First-principles data

## ordered Ge0.5SiSn0.5C [P3m1, no. 156], (11-20) facet, 7.0 Å film
DFT (PBE) results
remark: doubtful: it includes the strain energy of another functional's geometry
surface energy σ: 0.88 J m⁻²

## Ge5Si2C5 [Pm, no. 6], C(Si)⁰ defect (3-fold site), 24-atom cell
SCAN results
electronic DOS in a window of about ±0.4 eV centered on the Fermi energy: 0.121 states/eV per atom

## ordered CdSe0.5Te0.5 [R3m, no. 160], (11-20) facet, 11.1 Å film
HSE06@PBE results
conduction band minimum below the vacuum level: 3.96 eV

## ordered LuTa0.5Nb0.5O4 [I-4m2, no. 119]
DFT (r2SCAN) results
average electron effective mass: 1.05 m₀

## TiSiC2 [P3m1, no. 156], As(C) defect (site 6 of 6), 1 in 24
HSE06+D3(BJ) results
remark: doubtful
M_tot per cell: 0.500 μB
largest atomic spin magnetic moment: 0.086 μB

## ordered Cd0.5Zn0.5O [Pmn21, no. 31], (100) facet, 10.2 Å film
PBEsol+D3(BJ) results
calculated direct band gap: 0.875 eV

## rutile CrO2 [P42/mnm], (001) surface, 7.3 Å film
WC results
E_vac − E_VBM: 6.30 eV

## Ca2Ti2MnO8 [C2/m, no. 12], (110) facet, 10.4 Å film
DFT (PBEsol) results
E_vac − E_VBM: 5.38 eV

## γ-CuBr [F-43m]
PW91 results
enthalpy of formation: -0.30 eV atom⁻¹
measured: formation enthalpy -104 kJ/mol (298 K)

## Si, (001) facet, 8.2 Å film, hydrogen-capped
HSE06@PBE results
calculated direct band gap: 2.154 eV
measured: bulk Si (crystalline silicon, Fd-3m): smallest direct gap 3.35 eV (E0' transition)

## ordered In0.5Ga0.5P [Cm, no. 8], V(Ga)⁰ defect (site 1 of 3), 36-atom cell, from the pure elements
DFT (PBE) results
defect formation energy: 4.09 eV

## Fe2Ni [Cmme]
DFT (LDA) results
magnetic moment per atom: 1.61 μB/atom

## RbKSn2O3 [R-3m, no. 166], V(O)⁰ defect, under +1% of biaxial strain in the (0001) plane (on the ordered crystal's own axes), 28-atom cell, from the pure elements
PBE+D3(BJ) results
defect formation energy: 3.72 eV

## 2H-MoS2
HSE06@PBE results
calculated largest spacing between adjacent energy levels near the Fermi level: 1.412 eV
calculated energy gap between occupied and unoccupied states: 1.412 eV

## lacunar spinel V4GaS8 [F-43m, no. 216], (001) facet, 9.7 Å film
DFT (r2SCAN) results
E_vac − E_F: 5.07 eV

## GeSiN2O [P21], neutral Si vacancy, 30-atom cell
DFT (PBEsol) results
mean radial displacement of the defect's first coordination shell (positive outward): 0.016 angstrom
largest displacement of a host atom: 0.361 angstrom